First-principles data

crystal; space group; theory; alloy formation energy referenced to the P43212 phases of germanium and silicon [meV per atom]
Si3Ge; C2; r2SCAN; 18.53